Calculated properties

Formula  Space group  System  Theory  Remark  Result
TaMnAl5Si  #123  -  r²SCAN  -  shear modulus 81 GPa; tensile modulus 199 GPa
Gd3GaO6  Cmc21  (110) surface  r²SCAN  -  E_vac − E_VBM 5.4 eV
KVO3  #57  -  r²SCAN  -  hole self-trapping energy 0.68 eV; hole polaron level above the VBM 1.67 eV
Na2Te  #194  against: water  DD-RSH-CAM  -  theoretical E_g (DD-RSH-CAM) 3.49 eV
Mg5Tl2In12Si5As4P20  I-42m  -  r²SCAN  -  electronic part of the relative permittivity at the r²SCAN level 10.05
Al3SbTe2  #156  -  r2SCAN+rVV10  -  shear modulus 18 GPa; tensile modulus 45 GPa
BiAs (0001)  #146  -  the study of adsorption in BEEF-vdW (on RPBE's structures)  -  standard deviation σ_BEEF of the binding energy of adsorbed H2O 0.15 eV
pyrochlore La2Ce2O7  -  -  r2SCAN+rVV10  without LO-TO splitting  highest Γ-point phonon frequency 646 cm-1